* bare bixbyite In2O3(111), Mo atom (bonded to 6 F, and to O of the surface) of intact adsorbed MoF6, coverage 0.56 per nm²: PBEsol ΔSCF on r2SCAN+rVV10 geometries (remark: not checked against measurements; partly dissociated, with a bond stretched by over 18%; at best metastable, as a reacted form is lower; a bond of the surface opens; less sure, as electrons probably drifted into a level that the hole pulls down; less sure for a transition metal in a compound) XPS chemical shift of Mo 3d5/2 vs. Mo bonded to 6 F in MoF6(g) -4.39 eV
* clean Ta(110), Mo atom (in F4Mo; bonded to 4 F, and to 2 Ta of the surface) of reacted MoF6 (split into F4Mo (on Ta) and 2 × F (on Ta)), surface coverage 0.81 nm⁻²: RPBE ΔSCF on r2SCAN+rVV10 geometries (remark: not checked against measurements; other products may be lower; less sure for a transition metal in a compound) work-function-corrected Mo 3d5/2 binding energy shift vs. Mo with 6 bonded F neighbours in MoF6 vapour (Φ of the adsorbate-free surface added) -10.06 eV